Calculated properties

- Mg-Zn-Ga compound Mg$_8$Zn$_2$Ga$_3$ [Cmmm, no. 65]: r2SCAN wavelength (dip in reflectance) 520 nm, reflectance (dip in reflectance) 67 %
- Nb$_4$GaSnC$_2$ (niobium gallium tin carbide) [P$\bar{6}$m2, no. 187]: r2SCAN wavelength (dip in reflectance) 490 nm, reflectance (dip in reflectance) 46 %
- Sr-Ag-In compound Sr$_3$Ag$_2$In$_4$ [C2/m, no. 12]: r2SCAN wavelength (dip in reflectance) 410 nm, reflectance (dip in reflectance) 44 %
- Zr-Pt-Sn compound Zr$_2$Pt$_9$Sn [P4/mmm, no. 123]: r2SCAN wavelength (dip in reflectance) 530 nm, reflectance (dip in reflectance) 57 %
- Y-Sc-Ir compound YScIr$_2$ [Cmmm, no. 65]: r2SCAN wavelength (dip in reflectance) 440 nm, reflectance (dip in reflectance) 29 %
- LaIrGaN (lanthanum iridium gallium nitride) [P4/nmm, no. 129]: r2SCAN wavelength (dip in reflectance) 660 nm, reflectance (dip in reflectance) 20 %
- Sc$_4$AsTe$_4$ [C2/m, no. 12]: r2SCAN+rVV10 wavelength (dip in reflectance) 430 nm, reflectance (dip in reflectance) 34 %
- Co$_3$Be$_2$Si (cobalt beryllium silicide) [P$\bar{3}$m1, no. 164]: r2SCAN wavelength (dip in reflectance) 450 nm, reflectance (dip in reflectance) 43 %